First-principles data

With DFT (PBEsol), we obtain for the perovskite phase of NaTaO3 (film orientation (001), biaxial strain -2%, space group Pnma (No. 62), pseudocubic frame with a ≤ b, single domain, temperature 0 K, constant strain) (remark: the same calculation in r2SCAN+rVV10 missed its lab check; the soft mode is very sensitive to the pseudopotentials) a through-thickness large-signal dielectric constant κ for a ±1 MV/cm field swing of 216, a field-induced polarization perpendicular to the film at 1 MV/cm of 19.02 μC cm⁻² and an energy density ∫E dP on charging to 1 MV/cm along the surface normal of 5.19 J/cm³.
With DFT-LDA, we obtain for TiO2 in the rutile structure with Ti partially replaced by Be and Ta (1 and 2, respectively, in 8 formula units) (Cm symmetry, lowest in energy of the configurations tested, zero-stress cell, axes as in ideal rutile (a ≤ b), single domain at constant strain and 0 K) (remark: the same calculation in r2SCAN+rVV10 missed its lab check; the rutile cell is partly reconstructed; the cell is polar, so this may be a frozen ferroelectric's response; undoped rutile TiO2 comes out much too soft) a dielectric constant along b between fields of ±1 MV/cm of 112, an electric-field-induced polarisation at 1 MV/cm along the stiffer of +b and −b of 7.33 μC cm⁻², a charged energy density for a b-axis field of 1 MV/cm with the dielectrically stiffer polarity of 3.49 J/cm³, an induced polarization ΔP at E = 1 MV/cm in the more polarizable sense of b of 12.29 μC cm⁻² and an energy storage density at 1 MV/cm along b, in the softer direction of 7.07 J/cm³.